* a-Al2O3 slab with 7.2 surface OH per nm², reaction OH* + EtSH → SEt* + H2O (EtSH = ethanethiol), surface cell area 1.11 nm², p = 10 Pa: transition-state theory on HSE06-D3(BJ)//r2SCAN+rVV10 (remark: r2SCAN+rVV10 missed its lab check on sticking probabilities; an unconfirmed saddle; one patch of a glass that a learned potential made; other bonds change too; the slab has a lower form; with estimated vibrations) log10 of net reaction events per site per second at 150 °C, disregarding competing reactions -6.6, log10 of net reaction events per site per second at 250 °C, disregarding competing reactions -4.7, log10 of net reaction events per site per second at 350 °C, disregarding competing reactions -3.5, log10 of net reaction events per site per second at 450 °C, disregarding competing reactions -2.6